| crystal | symmetry | system | theory | remark | result |
|---|---|---|---|---|---|
| silicon | Fd-3m | isotropic in-plane tensile strain, (100) orientation, out-of-plane lattice spacing optimized | DFT-r2SCAN | - | Si–Si distance for the most elongated neighbor pair under 0% biaxial strain 2.356 Å; Si–Si distance for the most elongated neighbor pair under 0.8% biaxial strain 2.364 Å; Si–Si distance for the most elongated neighbor pair under 2% biaxial strain 2.376 Å; Si–Si distance for the most elongated neighbor pair under 4% biaxial strain 2.396 Å; Si–Si distance for the most elongated neighbor pair under 6% biaxial strain 2.418 Å; Si–Si distance for the most elongated neighbor pair under 8% biaxial strain 2.438 Å |
| molybdenum disilicide | I4/mmm | C11b-type, stress-relaxed [100] tensile test, constant hydrostatic P = 8 GPa, stress and strain referenced to the unstretched crystal at P | DFT-r2SCAN | - | interatomic distance for the most elongated Si–Si neighbor pair under 0% tensile strain 2.593 Å; interatomic distance for the most elongated Si–Si neighbor pair under 1% tensile strain 2.600 Å; interatomic distance for the most elongated Si–Si neighbor pair under 2.5% tensile strain 2.611 Å; interatomic distance for the most elongated Si–Si neighbor pair under 5% tensile strain 2.629 Å; interatomic distance for the most elongated Si–Si neighbor pair under 7.5% tensile strain 2.648 Å; interatomic distance for the most elongated Si–Si neighbor pair under 10% tensile strain 2.669 Å |
| cobalt disilicide | Fm-3m | fluorite structure, [111] tension at a constant hydrostatic pressure of 8 GPa, other stress components relaxed, stress and strain relative to the hydrostatic state | DFT-r2SCAN | the structure may change to another form before the highest stress | interatomic distance for the most elongated Si–Si neighbor pair under 10% tensile strain 2.838 Å; interatomic distance for the most elongated Si–Si neighbor pair under 12.5% tensile strain 2.886 Å; interatomic distance for the most elongated Si–Si neighbor pair under 15% tensile strain 2.929 Å; interatomic distance for the most elongated Si–Si neighbor pair under 17.5% tensile strain 2.974 Å; interatomic distance for the most elongated Si–Si neighbor pair under 20% tensile strain 3.010 Å; interatomic distance for the most elongated Si–Si neighbor pair under 22.5% tensile strain 3.047 Å |
| WSi2 | I4/mmm | C11b structure, in shear on (001) along [100], other stresses relaxed | DFT-r2SCAN | - | length of the most stretched Si–Si bond at 17.5% shear strain 2.826 Å; length of the most stretched Si–Si bond at 21% shear strain 2.875 Å |